| Formula | Symmetry | Functional | Remark | Result |
|---|---|---|---|---|
| Cu$_2$PSe$_4$F | P-1, no. 2 | r²SCAN+rVV10 | - | theoretical density 4.86 g/cm3; energy above the convex hull of competing phases 22 meV/atom; E$_{coh}$ per atom 3.48 eV/atom; electronic density of states at the Fermi level N(E$_F$) 0.41 per eV per atom |
| CaAgTe$_2$ | P1, no. 1 | r2SCAN | - | theoretical density 5.66 g/cm3; energy above the convex hull of competing phases 16 meV/atom; E$_{coh}$ per atom 3.36 eV/atom |
| Mn4IrAl | Amm2 | r2SCAN | - | energy gain of noncollinear order over the lowest collinear state 45.6 meV per magnetic atom; energy gain of noncollinear order at fixed geometry 39.3 meV per magnetic atom; energy gain of noncoplanar order over the lowest coplanar or collinear state 0.0 meV per magnetic atom; energy lowering from the trial's own spin structure to the most stable one found, whether collinear or non-collinear 45.6 meV per magnetic atom; angle between the closest noncollinear magnetic moments 118 degrees; net moment per magnetic atom from an unconstrained noncollinear calculation 0.56 μ_B |
| Co$_4$Pd$_6$Pt$_4$Be | I4/mmm, no. 139 | PBEsol | - | G-modulus 92 GPa; Young's modulus 244 GPa |
| CrWN$_2$ | Amm2, no. 38 | HSE06 | - | calculated E$_g$ 0.06 eV |
| AgFeF5 | C2/c | UppASD on a fit to orders in HSE06 | - | Néel temperature T$_N$ adopted in atomistic spin dynamics (ASD) 601 K; maximum spin-wave frequency at 300 K 42.9 THz; linewidth of the highest-frequency magnons at 300 K 3.3 THz |
| Ni3GaAs3 | P-1 | r²SCAN+rVV10 | - | magnetic moment 0.00 μB per atom |
| Li$_2$CdSnTe$_4$(120) surface | Pmn2$_1$, no. 31 | r²SCAN+rVV10 | - | surface formation energy 0.30 J/m^2 |
| MgCdSi | Pm, no. 6 | PET-MAD, harmonic, on a structure that the potential relaxed and DFT didn't | - | lowest Γ-point optical phonon frequency from a machine-learned potential (negative if imaginary) -14 cm^-1; ω$_{max}$(Γ) (MLIP, no LO-TO splitting) 497 cm^-1; minimum phonon frequency over cell-doubling q-points with a machine-learned interatomic potential (negative values denote imaginary frequencies) -14 cm^-1; imaginary soft-mode frequency from an ML potential (most negative value, 0 if none) -14 cm^-1; phonon ω$_{max}$ (MLIP) 497 cm^-1 |
| NaAlO$_2$(101) surface | I-42d, no. 122 | r²SCAN+rVV10 | - | surface formation energy 1.59 J/m^2 |
| CoNi$_6$Ga | P4/mmm, no. 123 | r2SCAN | - | theoretical density 9.19 g/cm3; energy above the convex hull of competing phases 12 meV/atom; E$_{coh}$ per atom 4.57 eV/atom; electronic density of states at the Fermi level N(E$_F$) 0.69 per eV per atom |
| Bi | P63mc | r²SCAN+rVV10 | - | E$_f$ 0.03 eV/atom |
| ordered In$_{0.25}$Al$_{0.75}$N | Pna2$_1$, no. 33 | r2SCAN | - | magnetic moment 0.00 μB per atom |
| AlB$_3$N$_4$ | P-43m, no. 215 | r2SCAN | - | theoretical density 3.44 g/cm3; energy above the convex hull of competing phases 357 meV/atom; E$_{coh}$ per atom 6.25 eV/atom |
| NiZrSe$_5$ | Pmn2$_1$, no. 31 | HSE06+D3 | the magnetic order is undecided | largest atomic magnetic moment 1.46 μ_B; magnetisation μ$_{0M}$ 0.00 T; lowest energy among non-FM spin configurations, referenced to FM -28 meV per magnetic atom |
| BaSrTiF$_6$ | C2/m, no. 12 | r²SCAN+U | - | volume 15.6 Å³/atom |
| Cs8AuIn8Ga3 | R-3c | r²SCAN+rVV10 | - | E$_f$ -0.28 eV/atom |
| Cs$_4$BaAu$_6$ | R-3c, no. 167 | HSE06 | - | calculated E$_g$ 1.56 eV |
| Y2TaO5 | Immm | r2SCAN | - | theoretical density 6.74 g/cm3; energy above the convex hull of competing phases 195 meV/atom; E$_{coh}$ per atom 7.20 eV/atom; electronic density of states at the Fermi level N(E$_F$) 0.24 per eV per atom |
| Zn3Fe2Al4Te12 | I-42m | r²SCAN+rVV10 | - | theoretical density 5.16 g/cm3; energy above the convex hull of competing phases 43 meV/atom; E$_{coh}$ per atom 3.25 eV/atom |
| MgGaNOF$_6$(110) surface | Ima2, no. 46 | r2SCAN | - | ionization energy 8.56 eV |
| YOsO$_4$ | P2$_1$/c, no. 14 | r2SCAN | - | volume 12.1 Å³/atom |
| Ca3Nd3Cu3AlO12 | P4/nmm | r²SCAN linear response | - | magnon bandwidth from linear-response theory 627 meV; Weiss temperature from linear-response exchange parameters -305 K; magnon velocity v$_m$ calculated by the linear-response method 188.2 km s⁻¹; linear-response MFA antiferromagnetic transition temperature T_N 475 K |
| Ag2HfTiO5 | Cmm2 | r2SCAN | - | volume 13.7 Å³/atom |
| VRu$_2$B | P2$_1$/m, no. 11 | r2SCAN | - | E$_f$ -0.38 eV/atom |
| Mg$_3$SiPN$_5$ | P1, no. 1 | r²SCAN+rVV10 | - | calculated lowest direct bandgap 4.73 eV |
| Bi$_3$Fe$_2$SbO$_{10}$ | P2$_1$, no. 4 | r²SCAN+U+rVV10 | - | magnetic moment 0.00 μB per atom |
| YbSiN$_2$ | P2$_1$/c, no. 14 | r2SCAN | - | magnetic moment 0.00 μB per atom |
| Cu3Zn3In | P4/nmm | r2SCAN | - | magnetic moment 0.00 μB per atom |
| Mn2Pd2ZnAl | P4/mmm | r2SCAN | - | theoretical density 7.89 g/cm3; energy above the convex hull of competing phases 26 meV/atom; E$_{coh}$ per atom 3.80 eV/atom; electronic density of states at the Fermi level N(E$_F$) 0.35 per eV per atom |
| Li$_5$SbSe | I4$_1$md, no. 109 | r2SCAN | - | E$_f$ -0.98 eV/atom |
| IrTaO4 | I41md | r2SCAN | - | volume 11.3 Å³/atom |